SCAN+rVV10 predicts that Nb3V3Fe2 (space group Fmmm) (Fmmm ordering, 75% unlike pairs) (remark: doubtful: it includes the strain energy of another functional's geometry) has an enthalpy of formation of 0.07 eV/atom.
DFT-r2SCAN predicts that Nb5Ni2 (space group I4/mmm) (P = 4 GPa) has a volume change of -2.013 %.